Simulation summary

r²SCAN on PBEsol geometries predicts that randomly placed interstitial N atoms in ruthenium aluminide (space group Pm-3m) (11.8 defects per 100 lattice sites) has a density of states at the Fermi level of 0.33 states/(eV atom).
r²SCAN molecular dynamics gives one impact of a neutral 14 eV Ar atom on C(0001) (graphite) (60° off-normal incidence, aimed along a line 1.42 Å from one top-layer C atom and 1.17 Å from another, substrate temperature 0 K) (remark: not checked against measurements; one trajectory, not a mean) a kinetic energy of the reflected Ar of 9.65 eV, a share of its energy that the reflected Ar keeps of 68.9 %, an exit angle of the reflected Ar (from the normal) of 66 degrees and a scattering angle of the reflected Ar (from its incident direction) of 54 degrees.
RPBE on rescaled rev-vdW-DF2 geometries predicts that F-doped Mo(110) (one substitutional dopant, site 2.1 Å below the surface) (F moves off-site on relaxation) (remark: the same calculation in rev-vdW-DF2 missed its lab check on pure metals; metastable, as the impurity lies over 1 eV lower away from the site) has a substitution energy (F taken from gaseous HF minus ½ H2, Mo returned to solid Mo) of 4.03 eV and a segregation energy (from the like site 4.4 Å deep, negative if this site is favored) of -0.01 eV.
ωB97M-V//r²SCAN+rVV10 predicts that SiH3(NSi2H6) adsorbed on amorphous Si3N4 with 4.3×10¹⁴ cm⁻² NH2 and 4.3×10¹⁴ cm⁻² NH (cell footprint 1.16 nm²) (remark: not checked against measurements; one patch of a glass that a learned potential made; the slab has a lower form) has a molecular adsorption energy (negative if bound) of -0.79 eV.
optB88-vdW//rev-vdW-DF2 gives the reaction Ru(C2H5)Cp(CO)2* → Ru(CH3CH)Cp(CO)2* + H* on Ru(10-15) (remark: this method puts whole depositions too far uphill) a reaction energy (each species adsorbed separately) of -0.47 eV.
r²SCAN on r²SCAN+rVV10 geometries predicts that a C atom (in CH3; bonded to 3 H, and to Si of the surface) of reacted Pt(MeCp)Me3 (split into C8H13Pt (on Si) and CH3 (on Si)) on bare NiSi(010), in the setting Pnma, whose b is the shortest axis (coverage 0.89 per nm²) (remark: the thin slab distorts; the surface is metastable, as it has a lower form; other products may be lower) has a Bader charge of C (ground state) of -0.74 e, a Bader charge of C (with the core hole, counting its charge) of -1.41 e and an adsorbate's gain of Bader electrons with the core hole (which overstates the charge transfer) of 0.47.
r²SCAN+rVV10 predicts that a vacuum-separated ZrO2 (001) slab containing 6 cation layers and constructed from the monoclinic structure (space group P21/c) (2×1 in-plane supercell, unpassivated) (remark: not checked against measurements) has a mean bond length of O bound to 2 cations (at the surface) of 1.97 Å, a mean Bader charge of O bound to 2 cations (at the surface) of -1.23 e, a mean bond length of O bound to 3 cations (at the surface) of 2.13 Å, a mean Bader charge of O bound to 3 cations (at the surface) of -1.34 e, a mean bond length of O bound to 4 cations (at the surface) of 2.24 Å and a mean Bader charge of O bound to 4 cations (at the surface) of -1.38 e.
r²SCAN predicts that an O atom (neighbours Zn at 1.99 Å (which has 4 O), In at 2.09 Å (6 O), In at 2.10 Å (6 O), Zn at 2.11 Å (3 O); 2.53 Å from the defect) at interstitial H (charge -1; as H on metal; nearest metals Zn at 1.6 Å, Zn at 1.9 Å, Zn at 2.6 Å, Ga at 2.8 Å and Zn at 3.2 Å) in amorphous multicomponent oxide with In, Ga and Zn cations in a mole ratio of 1:1:2 (remark: not checked against measurements; a learned potential made the glass; usually not the lowest form at this charge; without the cell's charged background, about 0.2 eV higher per unit of positive charge; with the core hole its sign may differ) has an initial-state O 1s binding-energy shift (relative to its element's mean in the defect-free film) of -0.14 eV and an initial-state O 1s binding-energy shift (relative to the same atom without the defect) of -0.63 eV.